DFT results

DFT (PBE) gives cubic Laves phase CaPd2 (external pressure of 4 GPa) an average DOS within approximately ±0.2 eV of the Fermi level of 0.557 states/eV per atom.
DFT (PBE) gives La2FeScO6 (space group R-3) (uniaxial strain ∥ [0001]: -1.5%) (remark: doubtful: the run may have ended in a false, metastable or unconverged electronic or spin state) an average DOS within approximately ±0.2 eV of the Fermi level of 0.537 states/eV per atom, a spin polarization near E_F of -100 %, a maximum spin magnetic moment on a single atom of 0.925 μ_B, a strain energy per atom of 1.802 meV/atom and a uniaxial stress (+ tensile, − compressive) of -2.955 GPa.
DFT-LDA gives BeCdSeTe (space group R3m) an average DOS within approximately ±0.2 eV of the Fermi level of 0.293 states/eV per atom and a ⟨v_F⟩ of 5.596 10⁵ m/s.
DFT (PBEsol) predicts that TiSi2C2Sn (space group P3m1) (external pressure of 2 GPa) has an average DOS within approximately ±0.2 eV of the Fermi level of 0.429 states/eV per atom and a maximum spin magnetic moment on a single atom of 0.203 μ_B.